Calculated properties

With harmonic transition-state theory on optB88-vdW//rev-vdW-DF2, we obtain for bond scission in SiCl<sub>3</sub>N(CH<sub>3</sub>)<sub>2</sub>* giving N(CH<sub>3</sub>)<sub>2</sub>* and SiCl<sub>3</sub>* on C49-TiSi<sub>2</sub>(021) terminated by Si atoms (lattice constants a < c < b) (remark: the same calculation in rev-vdW-DF2 missed its lab check on barriers; only an estimate, as no saddle converged) a log10 of the rate constant of the forward reaction in s⁻¹ at 200 °C of -5.1, a log10 of the rate constant of the forward reaction in s⁻¹ at 300 °C of -2.0, a log10 of the rate constant of the forward reaction in s⁻¹ at 400 °C of 0.2, a log₁₀(k_−1/s⁻¹), reverse step, per site with θ = 1 for each reacting adsorbate, T = 300 °C of -7.7 and a log₁₀ of the surface reaction probability per collision from the gas phase at 300 °C of -13.1.
Calculations on C<sub>2</sub>H<sub>6</sub>(ads) → C<sub>2</sub>H<sub>5</sub>(ads) + H(ads) on Si-terminated RhSi(011) (MnP type, axes b < a < c) with harmonic transition-state theory on rev-vdW-DF2 (remark: this method missed its lab check on barriers) yield a log10 of the rate constant of the forward reaction in s⁻¹ at 200 °C of 0.7, a log10 of the rate constant of the forward reaction in s⁻¹ at 300 °C of 2.6, a log10 of the rate constant of the forward reaction in s⁻¹ at 400 °C of 3.9, a log₁₀(k_−1/s⁻¹), reverse step, per site with θ = 1 for each reacting adsorbate, T = 300 °C of 1.1 and a log₁₀ of the surface reaction probability per collision from the gas phase at 300 °C of -9.3.
Calculations on CH<sub>2</sub>CHCH<sub>2</sub>* + O* → CH<sub>2</sub>CCH<sub>2</sub>* + OH* on Cu(111) with harmonic transition-state theory on rev-vdW-DF2 (remark: this method missed its lab check on barriers) yield a 200 °C forward rate constant per site at unit coverages, log10(k/s⁻¹) of 2.5, a 300 °C forward rate constant per site at unit coverages, log10(k/s⁻¹) of 4.3, a 400 °C forward rate constant per site at unit coverages, log10(k/s⁻¹) of 5.6 and a log₁₀(k_−1/s⁻¹), reverse step, per site with θ = 1 for each reacting adsorbate, T = 300 °C of 7.1.
Calculations on CH<sub>3</sub>C(CH<sub>3</sub>)N* + O* → CH<sub>3</sub>C(CH<sub>2</sub>)N* + OH* on Co(0001) with harmonic transition-state theory on rev-vdW-DF2 (remark: this method missed its lab check on barriers) yield a 200 °C forward rate constant per site at unit coverages, log10(k/s⁻¹) of 3.3, a 300 °C forward rate constant per site at unit coverages, log10(k/s⁻¹) of 4.9, a 400 °C forward rate constant per site at unit coverages, log10(k/s⁻¹) of 6.1 and a log₁₀(k_−1/s⁻¹), reverse step, per site with θ = 1 for each reacting adsorbate, T = 300 °C of 7.3.
Calculations on the O-transfer step from adsorbed MoOBr<sub>3</sub> to the Mo(111) surface, MoOBr<sub>3</sub>* → MoBr<sub>3</sub>* + O* with harmonic transition-state theory on RPBE//rev-vdW-DF2 (remark: only an estimate, as no saddle converged; further bonds break past the saddle) yield a log10 of the rate constant of the forward reaction in s⁻¹ at 200 °C of 10.4, a log10 of the rate constant of the forward reaction in s⁻¹ at 300 °C of 10.8, a log10 of the rate constant of the forward reaction in s⁻¹ at 400 °C of 11.0 and a log₁₀(k_−1/s⁻¹), reverse step, per site with θ = 1 for each reacting adsorbate, T = 300 °C of -1.1.
With harmonic transition-state theory on r2SCAN+rVV10//rev-vdW-DF2, we obtain for the reaction HCl* → Cl* + H* on Ni/Si-terminated NiSi(111) precovered with 3.5 Cl per nm² (1.16 nm² surface supercell) (remark: the same calculation in rev-vdW-DF2 missed its lab check on clean surfaces' barriers) a log10 of the rate constant of the forward reaction in s⁻¹ at 200 °C of 9.0, a log10 of the rate constant of the forward reaction in s⁻¹ at 300 °C of 9.5, a log10 of the rate constant of the forward reaction in s⁻¹ at 400 °C of 9.8 and a log10 γ (reaction probability per gas-phase collision with the surface, no blocking by the layer, 300 °C) of -2.6.
With harmonic transition-state theory on rev-vdW-DF2, we obtain for the elementary step cyclo[C(CH<sub>2</sub>CH<sub>3</sub>)CH<sub>2</sub>CH<sub>2</sub>CH<sub>2</sub>CH]* → cyclo[C(CH<sub>2</sub>CH<sub>3</sub>)CH<sub>2</sub>CH<sub>2</sub>CHCH]* + H* on the Rh(211) surface (remark: this method missed its lab check on barriers) a log10 of the rate constant of the forward reaction in s⁻¹ at 200 °C of 10.9, a log10 of the rate constant of the forward reaction in s⁻¹ at 300 °C of 11.3, a log10 of the rate constant of the forward reaction in s⁻¹ at 400 °C of 11.6, a log₁₀(k_−1/s⁻¹), reverse step, per site with θ = 1 for each reacting adsorbate, T = 300 °C of 7.2 and a log₁₀ of the surface reaction probability per collision from the gas phase at 300 °C of 0.0.
Calculations on SiClCH3* dissociation to CH3* + SiCl* on TaSi2(10-12)-Si with harmonic transition-state theory on rev-vdW-DF2 (remark: this method missed its lab check on barriers; a lower path, on which other bonds change too, may exist) yield a log10 of the rate constant of the forward reaction in s⁻¹ at 200 °C of -0.6, a log10 of the rate constant of the forward reaction in s⁻¹ at 300 °C of 1.8, a log10 of the rate constant of the forward reaction in s⁻¹ at 400 °C of 3.4 and a log₁₀(k_−1/s⁻¹), reverse step, per site with θ = 1 for each reacting adsorbate, T = 300 °C of -0.9.
With harmonic transition-state theory on optB88-vdW//rev-vdW-DF2, we obtain for the reaction SiH3* → SiH2* + H* on Mo/Si-terminated tetragonal MoSi2(110) (remark: the same calculation in rev-vdW-DF2 missed its lab check on barriers) a log10 of the rate constant of the forward reaction in s⁻¹ at 200 °C of 11.0, a log10 of the rate constant of the forward reaction in s⁻¹ at 300 °C of 11.4, a log10 of the rate constant of the forward reaction in s⁻¹ at 400 °C of 11.7 and a log₁₀(k_−1/s⁻¹), reverse step, per site with θ = 1 for each reacting adsorbate, T = 300 °C of 8.8.
Calculations on BH<sub>3</sub>* + Cl* → BH<sub>2</sub>* + HCl* on Ir(111) with harmonic transition-state theory on r2SCAN+rVV10//rev-vdW-DF2 (remark: the same calculation in rev-vdW-DF2 missed its lab check on barriers; only an estimate, as no saddle converged) yield a 200 °C forward rate constant per site at unit coverages, log10(k/s⁻¹) of 0.1, a 300 °C forward rate constant per site at unit coverages, log10(k/s⁻¹) of 2.5, a 400 °C forward rate constant per site at unit coverages, log10(k/s⁻¹) of 4.2 and a log₁₀(k_−1/s⁻¹), reverse step, per site with θ = 1 for each reacting adsorbate, T = 300 °C of 12.0.
Calculations on the surface reaction cyclo[CH<sub>2</sub>CH<sub>2</sub>CHCHCH](ads) → CpH(ads) + H(ads) on Al/Rh-terminated RhAl(110) with harmonic transition-state theory on RPBE//rev-vdW-DF2 yield a log10 of the rate constant of the forward reaction in s⁻¹ at 200 °C of 7.2, a log10 of the rate constant of the forward reaction in s⁻¹ at 300 °C of 8.3, a log10 of the rate constant of the forward reaction in s⁻¹ at 400 °C of 9.1 and a log₁₀(k_−1/s⁻¹), reverse step, per site with θ = 1 for each reacting adsorbate, T = 300 °C of 5.8.
Calculations on the surface reaction OH(ads) → H(ads) + O(ads) on Si-terminated CoSi<sub>2</sub>(111) with harmonic transition-state theory on rev-vdW-DF2 (remark: this method missed its lab check on barriers) yield a log10 of the rate constant of the forward reaction in s⁻¹ at 200 °C of 3.2, a log10 of the rate constant of the forward reaction in s⁻¹ at 300 °C of 4.7, a log10 of the rate constant of the forward reaction in s⁻¹ at 400 °C of 5.8 and a log₁₀(k_−1/s⁻¹), reverse step, per site with θ = 1 for each reacting adsorbate, T = 300 °C of 6.9.
Calculations on the elementary step TaI<sub>2</sub>(ads) + H(ads) → TaI(ads) + HI(ads) on the Al-terminated (110) surface of Al<sub>3</sub>Ta with harmonic transition-state theory on RPBE//rev-vdW-DF2 (remark: no saddle, and the path may rise further) yield a 200 °C forward rate constant per site at unit coverages, log10(k/s⁻¹) of -6.6, a 300 °C forward rate constant per site at unit coverages, log10(k/s⁻¹) of -3.1, a 400 °C forward rate constant per site at unit coverages, log10(k/s⁻¹) of -0.7 and a log₁₀(k_−1/s⁻¹), reverse step, per site with θ = 1 for each reacting adsorbate, T = 300 °C of 11.5.
Calculations on the formation of SiN(C(CH<sub>3</sub>)(NCH(CH<sub>3</sub>)<sub>2</sub>))(CH(CH<sub>3</sub>)<sub>2</sub>)* and I* from SiIN(C(CH<sub>3</sub>)(NCH(CH<sub>3</sub>)<sub>2</sub>))(CH(CH<sub>3</sub>)<sub>2</sub>)* on the NiSi<sub>2</sub>(111) surface terminated by Si atoms with harmonic transition-state theory on optB88-vdW//rev-vdW-DF2 (remark: the same calculation in rev-vdW-DF2 missed its lab check on barriers) yield a log10 of the rate constant of the forward reaction in s⁻¹ at 200 °C of 9.5, a log10 of the rate constant of the forward reaction in s⁻¹ at 300 °C of 10.0, a log10 of the rate constant of the forward reaction in s⁻¹ at 400 °C of 10.5 and a log₁₀(k_−1/s⁻¹), reverse step, per site with θ = 1 for each reacting adsorbate, T = 300 °C of 8.1.
Calculations on the surface reaction H<sub>2</sub>_ads + O_ads → OH_ads + H_ads on W(110) with harmonic transition-state theory on optB88-vdW//rev-vdW-DF2 (remark: the same calculation in rev-vdW-DF2 missed its lab check on barriers) yield a 200 °C forward rate constant per site at unit coverages, log10(k/s⁻¹) of 1.9, a 300 °C forward rate constant per site at unit coverages, log10(k/s⁻¹) of 3.8, a 400 °C forward rate constant per site at unit coverages, log10(k/s⁻¹) of 5.1 and a log₁₀(k_−1/s⁻¹), reverse step, per site with θ = 1 for each reacting adsorbate, T = 300 °C of 7.4.
Calculations on the reaction H2* → 2 H* on Ru(0001) precovered with 2.5 acac per nm² (1.59 nm² cell, acac: acetylacetonate) with harmonic transition-state theory on rev-vdW-DF2 (remark: this method missed its lab check on clean surfaces' barriers) yield a log10 of the rate constant of the forward reaction in s⁻¹ at 200 °C of 13.0, a log10 of the rate constant of the forward reaction in s⁻¹ at 300 °C of 13.1, a log10 of the rate constant of the forward reaction in s⁻¹ at 400 °C of 13.1, a log₁₀(k_−1/s⁻¹), reverse step, per site with θ = 1 for each reacting adsorbate, T = 300 °C of 6.6 and a log10 γ (reaction probability per gas-phase collision with the surface, no blocking by the layer, 300 °C) of 0.0.
With harmonic transition-state theory on rev-vdW-DF2, we obtain for the reaction Mo(NH3)(OH)* → MoO(NH3)* + H* on Mo/N-terminated β-Mo2N(001) (remark: this method missed its lab check on barriers) a log10 of the rate constant of the forward reaction in s⁻¹ at 200 °C of 4.6, a log10 of the rate constant of the forward reaction in s⁻¹ at 300 °C of 6.0, a log10 of the rate constant of the forward reaction in s⁻¹ at 400 °C of 7.1 and a log₁₀(k_−1/s⁻¹), reverse step, per site with θ = 1 for each reacting adsorbate, T = 300 °C of -1.6.
With harmonic transition-state theory on RPBE//rev-vdW-DF2, we obtain for the reaction SiI2N(C(CH3)(NCH3))(CH3)* → Me-amd* + SiI2* on Co/Si-terminated CoSi(100) (Me-amd: N,N'-dimethylacetamidinate) (remark: further bonds break past the saddle) a log10 of the rate constant of the forward reaction in s⁻¹ at 200 °C of 12.3, a log10 of the rate constant of the forward reaction in s⁻¹ at 300 °C of 12.5, a log10 of the rate constant of the forward reaction in s⁻¹ at 400 °C of 12.6 and a log₁₀(k_−1/s⁻¹), reverse step, per site with θ = 1 for each reacting adsorbate, T = 300 °C of 1.0.
With harmonic transition-state theory on RPBE//rev-vdW-DF2, we obtain for F atom transfer from adsorbed CF<sub>2</sub>CCHCCF to the Al-terminated θ-CuAl<sub>2</sub>(001) surface, leaving CCCHCCF<sub>2</sub>* (remark: the saddle has no imaginary mode on a rigid slab; the saddle is mainly another motion than the bond's breaking) a log10 of the rate constant of the forward reaction in s⁻¹ at 200 °C of 10.1, a log10 of the rate constant of the forward reaction in s⁻¹ at 300 °C of 10.5, a log10 of the rate constant of the forward reaction in s⁻¹ at 400 °C of 10.7, a log₁₀(k_−1/s⁻¹), reverse step, per site with θ = 1 for each reacting adsorbate, T = 300 °C of -5.3 and a log₁₀ of the surface reaction probability per collision from the gas phase at 300 °C of 0.0.
With harmonic transition-state theory on RPBE//rev-vdW-DF2, we obtain for the surface reaction AlH(CH<sub>3</sub>)<sub>2</sub>Cl* + NiCl* ⟶ Al(CH<sub>3</sub>)<sub>2</sub>Cl* + NiHCl* on the Al/Ni-terminated NiAl(110) slab (remark: only an estimate, as no saddle converged) a 200 °C forward rate constant per site at unit coverages, log10(k/s⁻¹) of 8.9, a 300 °C forward rate constant per site at unit coverages, log10(k/s⁻¹) of 9.5, a 400 °C forward rate constant per site at unit coverages, log10(k/s⁻¹) of 9.9 and a log₁₀(k_−1/s⁻¹), reverse step, per site with θ = 1 for each reacting adsorbate, T = 300 °C of 4.9.
Calculations on the reaction Ru(EtCp)2* → Ru(cyclo[C(CHCH3)CHCHCHCH])(EtCp)* + H* on Ru/Si-terminated CsCl-type RuSi(110) with harmonic transition-state theory on r2SCAN+rVV10//rev-vdW-DF2 (remark: the same calculation in rev-vdW-DF2 missed its lab check on barriers) yield a log10 of the rate constant of the forward reaction in s⁻¹ at 200 °C of 4.5, a log10 of the rate constant of the forward reaction in s⁻¹ at 300 °C of 5.8, a log10 of the rate constant of the forward reaction in s⁻¹ at 400 °C of 6.8, a log₁₀(k_−1/s⁻¹), reverse step, per site with θ = 1 for each reacting adsorbate, T = 300 °C of 7.0 and a log₁₀ of the surface reaction probability per collision from the gas phase at 300 °C of -2.7.
With harmonic transition-state theory on RPBE//rev-vdW-DF2, we obtain for the decomposition of SiCl<sub>3</sub>* to SiCl<sub>2</sub>* and Cl* on the Sc/Si-terminated (010) surface of ScSi indexed with c < a < b (remark: the program warned about an electronic state; the saddle has no imaginary mode on a rigid slab; the barrier may be too low, as DFT didn't follow the whole path) a log10 of the rate constant of the forward reaction in s⁻¹ at 200 °C of 12.2, a log10 of the rate constant of the forward reaction in s⁻¹ at 300 °C of 12.2, a log10 of the rate constant of the forward reaction in s⁻¹ at 400 °C of 12.3 and a log₁₀(k_−1/s⁻¹), reverse step, per site with θ = 1 for each reacting adsorbate, T = 300 °C of 2.0.
Calculations on the reaction TiI4* + AlCl3* → AlCl3I* + TiI3* on Al-terminated γ-TiAl(110) with harmonic transition-state theory on RPBE//rev-vdW-DF2 (remark: may include the slab's own magnetism; an adsorbed state has a lower form, perhaps behind a barrier; DFT didn't follow the whole path) yield a 200 °C forward rate constant per site at unit coverages, log10(k/s⁻¹) of 7.9, a 300 °C forward rate constant per site at unit coverages, log10(k/s⁻¹) of 8.6 and a 400 °C forward rate constant per site at unit coverages, log10(k/s⁻¹) of 9.1.